Computed values

CMoW in #14 by r2SCAN => unscreened Drude plasma energy 4.68 eV, minimum Drude plasma frequency over polarization directions 4.08 eV, −ε1/ε2 at 633 nm 0.04, total solar absorptance of an opaque surface 37 %, visible light transmission (VLT) through a 10 nm film 20 %, spectral extent of optical hyperbolicity 0.00 eV